Simulation summary

a-InGaZnO4 model prepared by cooling at 270 K/ps, O atom (neighbours In at 2.09 Å (which has 3 O), In at 2.20 Å (5 O), In at 2.30 Å (6 O); 3.23 Å from the defect) at an O vacancy (charge 0; the missing O was bonded to 3 In and 1 Ga; nearest metals In at 1.5 Å, In at 2.1 Å, In at 2.4 Å, Ga at 2.8 Å and In at 3.7 Å) | LAK on r²SCAN geometries (remark: such values missed their lab check; a learned potential made the glass) | ¹⁷O quadrupole coupling C_Q (eQV_zz/h) 4.18 MHz | asymmetry parameter of the nuclear quadrupole interaction 0.86